First-principles data

hexagonal RbPbSb (#186)
functional: r²SCAN+rVV10
ρ: 5.78 g cm⁻³
energy relative to competing phases: -34 meV/atom
E_coh: 2.66 eV/atom

rhombohedral CsMnCl3 (#166)
functional: r²SCAN+rVV10
ρ: 3.62 g cm⁻³
energy relative to competing phases: -28 meV/atom
E_coh: 3.67 eV/atom
experimental value: density = 3.48 g/cm³ (CsMnCl3 I (rhombohedral, 9-layer), immersion)

monoclinic Lu4CoMnO8 (#10)
functional: r²SCAN+U
ρ: 9.33 g cm⁻³

LuRuSi (Pnma)
functional: DFT-PBE
ρ: 9.74 g cm⁻³
energy relative to competing phases: -37 meV/atom
E_coh: 5.99 eV/atom
DOS(EF): 0.78 per eV per atom

CsCl-type PdCu
functional: DFT-r2SCAN
ρ: 10.67 g cm⁻³
E_coh: 4.12 eV/atom
DOS(EF): 0.554 per eV per atom

trigonal Pt2ZrSe6 (#162)
functional: r²SCAN+rVV10
ρ: 7.31 g cm⁻³
energy relative to competing phases: 97 meV/atom
E_coh: 4.55 eV/atom

triclinic (Se6)(NH3)2 (#2)
functional: r²SCAN+D4
ρ: 3.31 g cm⁻³
energy relative to competing phases: 69 meV/atom

orthorhombic LaYAl2O6 (#26)
functional: DFT-PBE
ρ: 5.78 g cm⁻³
energy relative to competing phases: 29 meV/atom
E_coh: 6.67 eV/atom